According to PET-OMAD-S (machine-learned potential), trigonal Ge3Si (No. 164) (under uniaxial strain of +1.6% in the [0001] direction) has an elastic strain energy of 2.409 meV per atom and a stress along the uniaxial loading direction (positive for tension) of 2.129 GPa. At the PET-OMat-S (machine-learned potential) level, hexagonal YMg4Ca (No. 187) (+1.6% isotropic strain within the (0001) plane) shows an elastic strain energy of 3.033 meV per atom and an average in-plane stress (σ_xx + σ_yy)/2 (tensile > 0) of 1.101 GPa. According to MACE-MPA-0 (machine-learned potential), Ca3ZnF8 (Cmmm) (-2.4% biaxial strain in the (100) plane) has an elastic strain energy of 9.474 meV per atom and an average in-plane stress (σ_xx + σ_yy)/2 (tensile > 0) of -4.311 GPa. According to PET-OMAD-S (machine-learned potential), Ga6P5As (P3m1) (+2% biaxial strain in the (0001) plane, other dimensions held) has an elastic strain energy of 9.404 meV per atom and an average in-plane stress (σ_xx + σ_yy)/2 (tensile > 0) of 3.521 GPa. At the PET-MAD-S 1.6 (machine-learned potential) level, tetragonal In2Sc3N5 (No. 139) (under biaxial strain of +1.5% in the (001) plane, other dimensions fixed) shows an elastic strain energy of 7.112 meV per atom and an average in-plane stress (σ_xx + σ_yy)/2 (tensile > 0) of 6.125 GPa. At the EAM (force field) level, η2-CuAl (-2.4% isotropic strain within the (100) plane) shows an elastic strain energy of 11.17 meV per atom and an average in-plane stress (σ_xx + σ_yy)/2 (tensile > 0) of -5.499 GPa. According to PET-OMat-S (machine-learned potential), Sc4InN5 (C2/m) (+1% uniaxial strain along [100]) has an elastic strain energy of 1.231 meV per atom and a stress along the uniaxial loading direction (positive for tension) of 3.338 GPa. At the DFT-PBEsol level, monoclinic PdTi2ZrSi4 (No. 6) (+3% uniaxial deformation along [010], cell otherwise fixed) shows an elastic strain energy of 8.974 meV per atom and a stress along the uniaxial loading direction (positive for tension) of 6.353 GPa. According to DFT-PBE, orthorhombic FeS2 (+1% isotropic strain within the (001) plane) has an elastic strain energy of 2.636 meV per atom and an average in-plane stress (σ_xx + σ_yy)/2 (tensile > 0) of 3.240 GPa. At the rev-vdW-DF2 level, rhombohedral SnPb4Se4Te (No. 160) (-1.5% isotropic strain within the (0001) plane) shows an elastic strain energy of 2.987 meV per atom and an average in-plane stress (σ_xx + σ_yy)/2 (tensile > 0) of -1.061 GPa. According to DFT-PBEsol, tetragonal Sn2GeSi (No. 115) (-1.5% isotropic strain within the (001) plane) has an elastic strain energy of 3.874 meV per atom and an average in-plane stress (σ_xx + σ_yy)/2 (tensile > 0) of -1.498 GPa. According to MACE-MPA-0 (machine-learned potential), hexagonal In2Ag3Au (No. 187) (under biaxial strain of +3.6% in the (0001) plane, other dimensions fixed) has an elastic strain energy of 22.84 meV per atom and an average in-plane stress (σ_xx + σ_yy)/2 (tensile > 0) of 4.518 GPa. At the Tersoff (force field) level, GaAs (-1.6% isotropic strain within the (001) plane) shows an elastic strain energy of 5.051 meV per atom and an average in-plane stress (σ_xx + σ_yy)/2 (tensile > 0) of -2.291 GPa. According to PET-OMAD-S (machine-learned potential), hexagonal Pd2Ge (P-62m) (+3% biaxial strain in the (0001) plane) has an elastic strain energy of 3.924 meV per atom and an average in-plane stress (σ_xx + σ_yy)/2 (tensile > 0) of 1.509 GPa. According to optB88-vdW, tetragonal InTe (No. 140) (applied [100]–[001] shear of +3%) has an elastic strain energy of 1.265 meV per atom and a stress in shear of 0.401 GPa. At the CHGNet 0.3.0 (machine-learned potential) level, tetragonal Ti2ZrBa3O9 (No. 99) (-2.4% isotropic strain within the (001) plane) shows an elastic strain energy of 7.294 meV per atom and an average in-plane stress (σ_xx + σ_yy)/2 (tensile > 0) of -3.042 GPa. According to r²SCAN+D3(BJ)-ATM, orthorhombic Al3GaAs4 (No. 38) (under uniaxial strain of +3% in the [100] direction) has an elastic strain energy of 7.236 meV per atom and a stress along the uniaxial loading direction (positive for tension) of 3.378 GPa. According to DFT-PBEsol, 4H-SiC (P63mc) (+0.5% biaxial strain in the (0001) plane) has an elastic strain energy of 0.932 meV per atom and an average in-plane stress (σ_xx + σ_yy)/2 (tensile > 0) of 2.928 GPa. According to DFT-PBEsol, InAlN2 (R-3m) (-0.5% biaxial strain in the (0001) plane) has an elastic strain energy of 0.896 meV per atom and an average in-plane stress (σ_xx + σ_yy)/2 (tensile > 0) of -2.593 GPa. According to EAM (force field), orthorhombic NiPdPtFe9 (No. 38) (-3% isotropic strain within the (100) plane) has an elastic strain energy of 6.026 meV per atom and an average in-plane stress (σ_xx + σ_yy)/2 (tensile > 0) of -3.120 GPa. According to MACE-MPA-0 (machine-learned potential), Ta3NbC4 (Cmmm) (-1% uniaxial strain along [010]) has an elastic strain energy of 2.348 meV per atom and a stress along the uniaxial loading direction (positive for tension) of -6.778 GPa. According to PET-OMat-S+D3(BJ) (machine-learned potential), LuVS4 (I41/amd) (-3% uniaxial strain along [110], other dimensions held) has an elastic strain energy of 5.282 meV per atom and a stress along the uniaxial loading direction (positive for tension) of -2.586 GPa. At the DFT-r2SCAN level, beta-Y2Si2O7 (No. 12) (+3% uniaxial deformation along [001], cell otherwise fixed) shows an elastic strain energy of 6.469 meV per atom and a stress along the uniaxial loading direction (positive for tension) of 5.780 GPa. According to PET-OMat-S (machine-learned potential), TaTi3Si4 (Pmmm) (+3% uniaxial strain along [100]) has an elastic strain energy of 5.541 meV per atom and a stress along the uniaxial loading direction (positive for tension) of 3.794 GPa.